Calculated properties

Calculations on Be2CdSSe2 (Cmc2_1, No. 36) with r²SCAN+rVV10 yield a computed direct band gap of 3.093 eV.
Calculations on Bi2Si2O7 (C2/m) with HSE06 hybrid DFT yield a computed direct band gap of 3.551 eV and a hole effective mass (harmonic mean over directions) of 0.870 m₀.
With r²SCAN+D3(BJ), we obtain for ZrTi2Se6 (R-3, No. 148) ((0001) biaxial strain, ε∥ = +4.5%, ε⊥ = 0) a computed direct band gap of 0.395 eV.
Calculations on Ag2TlPO4 (I-42m) with r2SCAN meta-GGA yield a computed direct band gap of 2.317 eV.